Calculated properties

We ran r2SCAN meta-GGA on Zn2CdBeP4 (P2_1, no. 4) and found that its volume is 17.2 Å³ per atom.